Simulation summary

At the PBEsol level, In4P2AsSb (space group P3m1) (remark: without LO-TO splitting) shows a top optical phonon of 311 cm⁻¹.